DFT results

Au3Ag2Sn in C2/m, #12, -1.5% isotropic strain within the (001) plane by DFT-PBEsol -> density of states N(E) averaged over approximately EF ± 0.2 eV 0.222 states/eV per atom, strain energy 6.386 meV/atom, average in-plane stress (tensile positive) -3.945 GPa
alpha-Sr2VO4 in I4/mmm, #139, +0.75% isotropic strain within the (110) plane by DFT-r2SCAN -> density of states N(E) averaged over approximately EF ± 0.2 eV 0.278 states/eV per atom, spin polarisation in the vicinity of the Fermi level 97.83 %, maximum atom-resolved spin moment 1.002 μB, strain energy 1.142 meV/atom, average in-plane stress (tensile positive) 2.072 GPa